{"formula": "alpha-SnO", "sg": "P4/nmm", "case": "Au on Sn's site", "xc": "DD-RSH-CAM + a hydrogenic model with r²SCAN's band mass", "remark": "an unsure finite-size correction; spin-orbit coupling matters here, and is left out; less sure for a partly filled d or f shell; the host's gap may be too wide; this method missed its lab check", "trap level E_t − E_v (0/1-) [eV]": 0.11, "trap depth E_c − E_t (0/1-) [eV]": 0.39}
{"formula": "(112)[1-10] symmetric tilt grain boundary in θ-CuAl2", "xc": "r2SCAN", "remark": "not checked against measurements; may include another fault beside the boundary; a lower structure may exist", "excess energy of the grain boundary per unit area [J m⁻²]": 0.232, "area-normalized excess volume [Å]": 0.06}
{"formula": "silicon", "case": "sulfur at a substitutional site next to boron at a substitutional site, charge 0, spin 1/2, about C3v symmetry, nucleus: Si with 1 S at 2.33 Å and 3 Si at 2.34 to 2.37 Å, 4.37 Å from the atom with the most spin, mean of 3 alike", "xc": "PBEsol on HSE06 geometries", "remark": "probably depends on the cell's size", "Voronoi spin population of the atom [electrons]": 0.048}
{"formula": "surface reaction Al(N(CH3)2)3Cl(ads) → Al(N(CH3)2)2Cl(ads) + N(CH3)2(ads) on aluminum-terminated Al3Ta(110)", "xc": "optB88-vdW//rev-vdW-DF2", "remark": "the same calculation in rev-vdW-DF2 missed its lab check; the barrier may be too low, as DFT didn't follow the whole path", "activation energy from the adsorbed reactant [eV]": 0.34}
{"formula": "Ga(OH)2(H2O)-OGa(OH)2(H2O) cluster model of Ga2O3 at the third transition state of gallium–oxygen bond scission by HF2⁻ in water", "case": "3 further explicit waters, etchant at 1 mol/L, a path on which the metal first binds the new group; at this point: Ga-O breaks", "xc": "B3LYP-D4/C-PCM", "interatomic distance r(Ga-O) for the bond to the departing group [Å]": 2.704, "magnitude of the imaginary frequency ν‡ [cm-1]": 86}
{"formula": "ruthenium monosilicide", "sg": "Pm-3m", "case": "unsupported (100) film with a thickness of 0.73 nm, made, 5 atomic layers, both faces Si-terminated", "xc": "RPBE on rescaled r²SCAN geometries", "maximum magnetic moment per atomic site [μ_B]": 0.13, "lowest site magnetic moment (largest moment taken as positive) [μ_B]": 0.00, "summed site magnetic moments Σm_i per 5-atom cell [μ_B]": 0.44}
{"formula": "polar o-phase (Pca21) Hf0.5Zr0.5O2 (111) film with 8 layers of metal ions and vacuum on both sides", "case": "polar axis c, Hf and Zr in alternate planes, with 4 H2O taken up on each face per 45 Å² cell", "xc": "LDA on r²SCAN+rVV10 geometries", "remark": "not checked against measurements", "E(parent bulk) − E(monoclinic P21/c bulk) [meV per cation]": 43.3}
{"formula": "Ca2Rh5B4", "sg": "Fmmm", "case": "r2SCAN structure, axes a < b < c", "xc": "LAK", "specific Sharvin conductance, (111) plane [×10¹⁵ S/m²]": 0.416}